* triclinic SrTiO5Te (P-1, #2): r2SCAN energy of formation -2.54 eV per atom
* tetragonal TiRbF4 (P4/nmm, #129): r2SCAN energy of formation -3.53 eV per atom
* trigonal Cs26B2P6Te7 (P-3, #147): r2SCAN energy of formation -0.78 eV per atom
* tetragonal BeZnTe2 (I-42d, #122): r²SCAN+rVV10 energy of formation -0.49 eV per atom
* trigonal CuSi2 (P-3, #147): r2SCAN energy of formation 0.05 eV per atom
* tetragonal MnCoTe2 (P-4m2, #115): r²SCAN+rVV10 energy of formation -0.24 eV per atom
* orthorhombic GaZrSi2 (Pmma, #51): r2SCAN energy of formation -0.46 eV per atom
* orthorhombic IrBiYO5 (Pnma, #62): r²SCAN+rVV10 energy of formation -1.86 eV per atom
* tetragonal Cs2Se (P42/mnm, #136): r2SCAN energy of formation -1.17 eV per atom
* triclinic VCu3O6 (P-1, #2): r2SCAN energy of formation -1.29 eV per atom
* BaZnSb2O5 (C2/c): r2SCAN energy of formation -1.87 eV per atom
* MnScThO5 (P-1): r²SCAN+U energy of formation -3.37 eV per atom
* tetragonal ordered Co3Ge0.5Si0.5 (P4/mmm, #123): r2SCAN energy of formation -0.13 eV per atom
* monoclinic NiYCaF7 (P21/m, #11): r²SCAN+U energy of formation -3.71 eV per atom
* tetragonal SrNa2Si4 (I-42m, #121): r2SCAN energy of formation -0.09 eV per atom
* trigonal Sb2B3N3TeI (P321, #150): r²SCAN+rVV10 energy of formation -0.89 eV per atom